Calculated properties

YNi₆Si₄ (P6̄m2) | r2SCAN | states at the Fermi level per eV per atom of its element (Y 4d): 0.63 | states at the Fermi level per eV per atom of its element (Ni 3d): 0.52 | states at the Fermi level per eV per atom of its element (Si 3p): 0.29
Pd₈As (I4/mmm) | r2SCAN | states at the Fermi level per eV per atom of its element (Pd 4d): 1.17 | states at the Fermi level per eV per atom of its element (As 4s): 0.16 | states at the Fermi level per eV per atom of its element (As 4p): 0.26
Nb₄BSe₅ (C2/m) | r2SCAN | states at the Fermi level per eV per atom of its element (Nb 4d): 0.36 | states at the Fermi level per eV per atom of its element (B 2p): 0.029 | states at the Fermi level per eV per atom of its element (Se 4p): 0.096
MnCoP₆ (C2/m) | r2SCAN | states at the Fermi level per eV per atom of its element (Mn 3d): 1.39 | states at the Fermi level per eV per atom of its element (Co 3d): 0.15 | states at the Fermi level per eV per atom of its element (P 3p): 0.11